{"formula": "the gas-phase dissociation HfCp(OH)2 → HfCp(OH) + OH", "xc": "ωB97M-V//ωB97X-D3(BJ)", "remark": "not checked against measurements; spin-contaminated", "BDE at 0 K [eV]": 5.44}
{"formula": "gas-phase dissociation AlCpMe2 → AlMe2 + Cp", "xc": "PBE0-D3(BJ)//ωB97X-D3(BJ)", "remark": "not checked against measurements", "BDE at 0 K [eV]": 3.31}